cubic ZrZn₃ (Pm3̄m), on the lattice of TiZn3 by DFT (LDA) => bulk modulus 199 GPa
trigonal GeTiCSn (P3m1) by DFT-PBEsol => formation energy 0.47 eV per atom
tetragonal ordered Cd₀.₅Hg₀.₅S (P4̄m2), +6.75% shear strain between [110] and [001] by HSE06@PBE => calculated band gap 1.04 eV
tetragonal PbSnO₂ (P4mm) by LDA (VWN) => hole mass (harmonic mean over directions) 2.221 m_e
monoclinic ordered Hf₀.₇₅Ti₀.₂₅Te₂ (P2/m), -1.5% biaxial strain in the (001) plane by PBE+D3(BJ) => density of states within about 0.4 eV of the Fermi level 0.348 states/eV per atom, energy relative to the unstrained cell 4.095 meV/atom, mean in-plane stress, positive in tension -1.478 GPa
wurtzite InAs (P63mc), -3% biaxial strain in the (0001) plane by DFT (LDA) => lowest optical phonon at the zone centre (negative if imaginary) 37.36 cm⁻¹
trigonal Nb₃RuN₄ (P3m1), +1.5% biaxial strain in the (0001) plane by PW91+SOC => density of states within about 0.2 eV of the Fermi level 0.463 states/eV per atom
rhombohedral LiSbS₃ (R3c) by PET-MAD-S 1.6 (machine-learned potential) (remark: without LO-TO splitting) => highest zone-center phonon 334 cm⁻¹